Computed values

When Ba8Bi10O27 [R-3] is calculated with r2SCAN meta-GGA, the net transport spin polarization along the majority-spin direction is 0.00 %, the ħω_p (minimum over directions) is 1.05 eV, the highest Drude plasma frequency along any direction is 1.10 eV, the ρλ product is 150.4 10⁻¹⁶ Ω m², the resistivity times electron mean free path along the axis where the product is smallest is 146.3 10⁻¹⁶ Ω m² and the ρλ figure of merit along the least favorable axis is 159.4 10⁻¹⁶ Ω m².
We ran r2SCAN meta-GGA on Nb3S2 [I4/mmm] and found that its net transport spin polarization along the majority-spin direction is 0.00 %, its ħω_p (minimum over directions) is 2.45 eV, its highest Drude plasma frequency along any direction is 5.12 eV, its ρλ product is 14.3 10⁻¹⁶ Ω m², its resistivity times electron mean free path along the axis where the product is smallest is 10.7 10⁻¹⁶ Ω m² and its ρλ figure of merit along the least favorable axis is 43.0 10⁻¹⁶ Ω m².
We ran r2SCAN meta-GGA on Ta2VMn3 [P-3m1] and found that its net transport spin polarization along the majority-spin direction is 0.00 %, its ħω_p (minimum over directions) is 4.62 eV, its highest Drude plasma frequency along any direction is 4.63 eV, its ρλ product is 15.8 10⁻¹⁶ Ω m², its resistivity times electron mean free path along the axis where the product is smallest is 15.7 10⁻¹⁶ Ω m² and its ρλ figure of merit along the least favorable axis is 15.8 10⁻¹⁶ Ω m².
We ran r²SCAN+rVV10 on BiSb2Sn [R-3m] and found that its net transport spin polarization along the majority-spin direction is 0.00 %, its root mean square Fermi velocity is 13.25 10⁵ m/s, its ħω_p (minimum over directions) is 8.27 eV, its ρλ product is 9.6 10⁻¹⁶ Ω m², its resistivity times electron mean free path along the axis where the product is smallest is 9.2 10⁻¹⁶ Ω m² and its ρλ figure of merit along the least favorable axis is 9.9 10⁻¹⁶ Ω m².
When YMgTe2 [P-3m1] is calculated with r2SCAN meta-GGA, the net transport spin polarization along the majority-spin direction is 0.00 %, the ħω_p (minimum over directions) is 1.10 eV, the highest Drude plasma frequency along any direction is 3.94 eV, the ρλ product is 27.3 10⁻¹⁶ Ω m², the resistivity times electron mean free path along the axis where the product is smallest is 19.0 10⁻¹⁶ Ω m² and the ρλ figure of merit along the least favorable axis is 219.4 10⁻¹⁶ Ω m².
When AuZn2 [Pnma] is calculated with r2SCAN meta-GGA, the net transport spin polarization along the majority-spin direction is 0.00 %, the ħω_p (minimum over directions) is 6.71 eV, the highest Drude plasma frequency along any direction is 8.59 eV, the ρλ product is 10.1 10⁻¹⁶ Ω m², the resistivity times electron mean free path along the axis where the product is smallest is 8.7 10⁻¹⁶ Ω m² and the ρλ figure of merit along the least favorable axis is 12.6 10⁻¹⁶ Ω m².
When Dy4S7Sc [C2/m] is calculated with r²SCAN+rVV10, the net transport spin polarization along the majority-spin direction is 0.00 %, the root mean square Fermi velocity is 5.89 10⁵ m/s, the ħω_p (minimum over directions) is 0.95 eV, the ρλ product is 61.4 10⁻¹⁶ Ω m², the resistivity times electron mean free path along the axis where the product is smallest is 27.3 10⁻¹⁶ Ω m² and the ρλ figure of merit along the least favorable axis is 284.8 10⁻¹⁶ Ω m².
When ordered Ga0.75Al0.25 [Pm-3m] is calculated with r2SCAN meta-GGA, the net transport spin polarization along the majority-spin direction is 0.00 %, the ħω_p (minimum over directions) is 12.13 eV, the highest Drude plasma frequency along any direction is 12.13 eV, the ρλ product is 5.7 10⁻¹⁶ Ω m², the resistivity times electron mean free path along the axis where the product is smallest is 5.7 10⁻¹⁶ Ω m² and the ρλ figure of merit along the least favorable axis is 5.7 10⁻¹⁶ Ω m².
We ran r²SCAN+rVV10 on AcBi2Mg2 [P-3m1] and found that its net transport spin polarization along the majority-spin direction is 0.00 %, its root mean square Fermi velocity is 6.16 10⁵ m/s, its ħω_p (minimum over directions) is 1.29 eV, its ρλ product is 24.3 10⁻¹⁶ Ω m², its resistivity times electron mean free path along the axis where the product is smallest is 17.1 10⁻¹⁶ Ω m² and its ρλ figure of merit along the least favorable axis is 155.6 10⁻¹⁶ Ω m².
We ran r2SCAN meta-GGA on MoS2Tl [P6_3/mmc] and found that its net transport spin polarization along the majority-spin direction is 0.00 %, its ħω_p (minimum over directions) is 3.11 eV, its highest Drude plasma frequency along any direction is 5.66 eV, its ρλ product is 15.7 10⁻¹⁶ Ω m², its resistivity times electron mean free path along the axis where the product is smallest is 13.8 10⁻¹⁶ Ω m² and its ρλ figure of merit along the least favorable axis is 22.0 10⁻¹⁶ Ω m².
When LaRhSn [P-62m] is calculated with r2SCAN meta-GGA, the net transport spin polarization along the majority-spin direction is 0.00 %, the ħω_p (minimum over directions) is 2.59 eV, the highest Drude plasma frequency along any direction is 2.92 eV, the ρλ product is 20.7 10⁻¹⁶ Ω m², the resistivity times electron mean free path along the axis where the product is smallest is 17.5 10⁻¹⁶ Ω m² and the ρλ figure of merit along the least favorable axis is 22.9 10⁻¹⁶ Ω m².
When Nd3ScBi5 [P63/mcm] is calculated with r²SCAN+rVV10, the net transport spin polarization along the majority-spin direction is 0.00 %, the root mean square Fermi velocity is 7.16 10⁵ m/s, the ħω_p (minimum over directions) is 2.08 eV, the ρλ product is 29.6 10⁻¹⁶ Ω m², the resistivity times electron mean free path along the axis where the product is smallest is 13.4 10⁻¹⁶ Ω m² and the ρλ figure of merit along the least favorable axis is 73.9 10⁻¹⁶ Ω m².
When NSc2Se [P6_3/mmc] is calculated with r2SCAN meta-GGA, the net transport spin polarization along the majority-spin direction is 0.00 %, the ħω_p (minimum over directions) is 1.03 eV, the highest Drude plasma frequency along any direction is 4.24 eV, the ρλ product is 16.2 10⁻¹⁶ Ω m², the resistivity times electron mean free path along the axis where the product is smallest is 11.2 10⁻¹⁶ Ω m² and the ρλ figure of merit along the least favorable axis is 155.0 10⁻¹⁶ Ω m².
We ran r2SCAN meta-GGA on AlCuSi [P6_3/mmc] and found that its net transport spin polarization along the majority-spin direction is 0.00 %, its ħω_p (minimum over directions) is 9.71 eV, its highest Drude plasma frequency along any direction is 9.78 eV, its ρλ product is 6.0 10⁻¹⁶ Ω m², its resistivity times electron mean free path along the axis where the product is smallest is 5.9 10⁻¹⁶ Ω m² and its ρλ figure of merit along the least favorable axis is 6.2 10⁻¹⁶ Ω m².
When C49 HfSi2 [Cmcm] is calculated with r2SCAN meta-GGA, the net transport spin polarization along the majority-spin direction is 0.00 %, the ħω_p (minimum over directions) is 2.66 eV, the highest Drude plasma frequency along any direction is 4.67 eV, the ρλ product is 22.7 10⁻¹⁶ Ω m², the resistivity times electron mean free path along the axis where the product is smallest is 16.6 10⁻¹⁶ Ω m² and the ρλ figure of merit along the least favorable axis is 40.5 10⁻¹⁶ Ω m².
When PaNi3 [P63/mmc] is calculated with r2SCAN meta-GGA, the net transport spin polarization along the majority-spin direction is 0.00 %, the ħω_p (minimum over directions) is 2.48 eV, the highest Drude plasma frequency along any direction is 4.06 eV, the ρλ product is 16.8 10⁻¹⁶ Ω m², the resistivity times electron mean free path along the axis where the product is smallest is 13.3 10⁻¹⁶ Ω m² and the ρλ figure of merit along the least favorable axis is 34.8 10⁻¹⁶ Ω m².
We ran r²SCAN+rVV10 on Al2GaZn [R3m] and found that its net transport spin polarization along the majority-spin direction is 0.00 %, its root mean square Fermi velocity is 14.36 10⁵ m/s, its ħω_p (minimum over directions) is 10.89 eV, its ρλ product is 6.2 10⁻¹⁶ Ω m², its resistivity times electron mean free path along the axis where the product is smallest is 6.1 10⁻¹⁶ Ω m² and its ρλ figure of merit along the least favorable axis is 6.3 10⁻¹⁶ Ω m².
When S2TiTl [P6_3/mmc] is calculated with r2SCAN meta-GGA, the net transport spin polarization along the majority-spin direction is 0.00 %, the ħω_p (minimum over directions) is 1.52 eV, the highest Drude plasma frequency along any direction is 4.66 eV, the ρλ product is 15.8 10⁻¹⁶ Ω m², the resistivity times electron mean free path along the axis where the product is smallest is 11.2 10⁻¹⁶ Ω m² and the ρλ figure of merit along the least favorable axis is 88.1 10⁻¹⁶ Ω m².
When Au5InSi [P4/mmm] is calculated with r2SCAN meta-GGA, the net transport spin polarization along the majority-spin direction is 0.00 %, the ħω_p (minimum over directions) is 7.17 eV, the highest Drude plasma frequency along any direction is 7.75 eV, the ρλ product is 10.2 10⁻¹⁶ Ω m², the resistivity times electron mean free path along the axis where the product is smallest is 9.7 10⁻¹⁶ Ω m² and the ρλ figure of merit along the least favorable axis is 11.3 10⁻¹⁶ Ω m².
When ordered In0.5Ga2.5N2 [P3m1] is calculated with r2SCAN meta-GGA, the net transport spin polarization along the majority-spin direction is 0.00 %, the ħω_p (minimum over directions) is 0.37 eV, the highest Drude plasma frequency along any direction is 5.20 eV, the ρλ product is 22.2 10⁻¹⁶ Ω m², the resistivity times electron mean free path along the axis where the product is smallest is 14.9 10⁻¹⁶ Ω m² and the root mean square Fermi velocity is 6.66 10⁵ m/s.
We ran r²SCAN+rVV10 on CsBa3 [Fm-3m] and found that its net transport spin polarization along the majority-spin direction is 0.00 %, its root mean square Fermi velocity is 2.90 10⁵ m/s, its ħω_p (minimum over directions) is 1.71 eV, its ρλ product is 51.7 10⁻¹⁶ Ω m², its resistivity times electron mean free path along the axis where the product is smallest is 51.7 10⁻¹⁶ Ω m² and its ρλ figure of merit along the least favorable axis is 51.7 10⁻¹⁶ Ω m².
We ran r2SCAN meta-GGA on Cu3Ga3Zn [R-3m] and found that its net transport spin polarization along the majority-spin direction is 0.00 %, its ħω_p (minimum over directions) is 5.86 eV, its highest Drude plasma frequency along any direction is 6.72 eV, its ρλ product is 12.1 10⁻¹⁶ Ω m², its resistivity times electron mean free path along the axis where the product is smallest is 11.4 10⁻¹⁶ Ω m² and its ρλ figure of merit along the least favorable axis is 13.7 10⁻¹⁶ Ω m².
We ran r2SCAN meta-GGA on CoHoSn [Pnma] and found that its net transport spin polarization along the majority-spin direction is 0.00 %, its ħω_p (minimum over directions) is 1.40 eV, its highest Drude plasma frequency along any direction is 1.57 eV, its ρλ product is 44.9 10⁻¹⁶ Ω m², its resistivity times electron mean free path along the axis where the product is smallest is 43.6 10⁻¹⁶ Ω m² and its ρλ figure of merit along the least favorable axis is 47.1 10⁻¹⁶ Ω m².
We ran r2SCAN meta-GGA on Ti4Ag3 [I4/mmm] and found that its net transport spin polarization along the majority-spin direction is 0.00 %, its ħω_p (minimum over directions) is 4.03 eV, its highest Drude plasma frequency along any direction is 4.15 eV, its ρλ product is 15.7 10⁻¹⁶ Ω m², its resistivity times electron mean free path along the axis where the product is smallest is 13.0 10⁻¹⁶ Ω m² and its ρλ figure of merit along the least favorable axis is 17.5 10⁻¹⁶ Ω m².